Calculated properties

Within HSE06 ΔSCF on r2SCAN+rVV10 geometries, a C atom (in C6H15HfN2; bonded to H, N, C and Hf) of the adsorbed product of the step O-Hf(NEtMe)3* → O-Hf(NEtMe)(NMeCHMe)* + HNEtMe (earlier: Hf(NEtMe)4 binds at O-H and loses NEtMe as HNEtMe) on α-cristobalite SiO2(101) surface with 4.9 single silanol groups per nm² (coverage 0.61 per nm²) (remark: not checked against measurements; the product may have lower forms) is found to have a XPS chemical shift of C 1s vs. C bonded to 2 H, N and C in Hf(NEtMe)4(g) of -1.95 eV.